DFT results

With r2SCAN + a Boltzmann size-effect model, we obtain for α-Ca ((111)-oriented single crystal, current in the (111) plane at 90° to [10-1], completely diffuse boundary scattering at the surfaces) a thin-film resistivity at 295 K (5 nm thick) of 16.2 μΩ cm, a thin-film resistivity at 295 K (10 nm thick) of 11.4 μΩ cm and a thin-film resistivity at 295 K (20 nm thick) of 8.77 μΩ cm.
With r2SCAN, we obtain for an O atom (neighbours Ga at 1.76 Å (which has 4 O), In at 1.99 Å (4 O); 3.55 Å from the defect) at an O vacancy holding one H (charge -1; as H on metal; the missing O was bonded to 2 In and 1 Zn; nearest metals In at 1.9 Å, Zn at 2.2 Å, In at 2.2 Å, Ga at 3.3 Å and Ga at 3.6 Å) in amorphous form of InGaZnO4 (remark: not checked against measurements; a learned potential made the glass; it may ionize in a larger cell; metals trap two of the electrons, and in HSE06 such forms are almost never as stable as charge +1; includes a lasting rearrangement of the glass; without the cell's charged background, about 0.2 eV higher per unit of positive charge; with the core hole its sign may differ) an initial-state O 1s binding-energy shift (relative to its element's mean in the defect-free film) of -0.98 eV and an initial-state O 1s binding-energy shift (relative to the same atom without the defect) of -0.97 eV.
Calculations on interstitial He atom at an intrinsic stacking fault (ISF) on (111) in CSi (space group F-43m) (defect charge of 0) with PBEsol on rescaled r2SCAN geometries (VASP) (remark: not checked against measurements) yield a segregation energy (on the lowest site in the fault, negative if bound) of -0.538 eV.
Calculations on the reaction O(surface) + H2S(g) → S(surface) + H2O(g) on previously adsorbate-free (-111) face of monoclinic-phase HfO2 in which 5.3 oxygen atoms per nm² have been exchanged for sulfur (A = 1.31 nm² per surface cell) with (RPA+rSE)@PBEsol//r2SCAN+rVV10 (remark: not checked against measurements; rSE may overbind here) yield a mean reaction energy (from zero up to this coverage) of 0.33 eV.
Calculations on an O vacancy holding one H in amorphous In-Zn oxide (In:Zn = 1:2) (charge -1, with H bonded to Zn at 1.71 Å, In at 1.96 Å, and 2.69 Å from the nearest O) with r2SCAN (remark: a learned potential made the glass; this method's wavenumbers just missed their lab check) yield a highest harmonic wavenumber of H of 1479 cm-1 and a Bader charge of H of -0.48 e.
With r2SCAN+rVV10, we obtain for Au_4 cluster adsorbed on Al(111) (most stable isomer lying flat on the surface) a shortest Au-Au distance within the cluster of 2.87 Å, a shortest distance to a surface Al atom of 2.49 Å, a net Hirshfeld spin moment on the cluster of 0.0 μB and an adhesion energy against the free cluster frozen in this shape (positive if bound) of 9.41 eV.
With PBEsol, we obtain for randomly distributed substitutional Si on Ti sites in Si2Ti (space group Cmcm) (Ti-site fraction 9%, overall site fraction 3.0/100) (remark: many defects may have changed form on relaxing) a shortest distance from Ti to the nearest Ti of 3.17 Å, a shortest distance from Ti to the nearest Si of 2.48 Å and a shortest distance from Si to the nearest Si of 2.28 Å.
With scalar-relativistic r2SCAN, we obtain for the germanium–ruthenium neutral-atom pair in isolation (lowest electronic state found, relative to the separated-atom limit) (remark: not checked against measurements) an interaction energy (0.3 Å apart) of 8835.3 eV, an interaction energy (0.35 Å apart) of 5913.8 eV, an interaction energy (0.4 Å apart) of 4105.1 eV, an interaction energy (0.45 Å apart) of 2965.3 eV, an interaction energy (0.5 Å apart) of 2146.9 eV and an interaction energy (0.6 Å apart) of 1124.6 eV.
With r2SCAN ΔSCF on r2SCAN+rVV10 geometries, we obtain for a Hf atom (in Cl3Hf; bonded to 3 Cl, and to 3 N of the surface) of the adsorbed product of the step HfCl4 → HfCl3* + Cl* on beta-Si3N4 (0001) (clean surface) (adsorbed at an areal density of 0.67/nm²) (remark: not checked against measurements; the surface is metastable, as it has a lower form; the product may have lower forms; less sure, as electrons probably drifted into a level that the hole pulls down; less sure for a transition metal in a compound) a core-level Hf 4f7/2 binding-energy shift (relative to Hf bonded to 4 Cl in gaseous HfCl4) of -1.41 eV and a final-state (screening) part of the Hf 4f7/2 shift (relative to Hf bonded to 4 Cl in gaseous HfCl4) of -1.64 eV.
With r2SCAN molecular dynamics, we obtain for one impact of a neutral 14.3 eV Xe atom on clean Pt(111) surface (incidence angle 45° from the surface normal, impact parameters 1.37 and 0.74 Å to two top-layer Pt atoms, slab at 0 K, at peak force on the projectile) (remark: one trajectory, not a mean) a force on the projectile of 21.4 eV/Å, a distance from the projectile to the nearest Pt atom of 2.02 Å, a depth of the projectile (below the host's highest atom, negative above it) of -1.86 Å and a kinetic energy of the projectile of 8.01 eV.
Calculations on the oxygen–zinc complex (O_i–Zn_Si) in Si (charge 0, atom: Zn with 1 O at 2.05 Å and 2 Si at 2.27 Å, part of the defect) with HSE06 ΔSCF on r2SCAN geometries (remark: such values missed their lab check, which had only other elements; one k-point can split like atoms by about 0.3 eV) yield a core-level Zn 2p binding-energy shift (relative to Zn on Si's site at charge -2) of 1.66 eV.
Calculations on a freestanding (10-10) thin film (t = 1.12 nm) of MoP (space group P-6m2) (thickness: 8 atomic layers, termination: asymmetric (P on top), adsorbate: H (ordered, top side only), coverage: 9.7 atoms/nm²) with RPBE on rescaled r2SCAN geometries yield a density of states at the Fermi level (per atom of the conductor) of 0.583 states/(eV atom).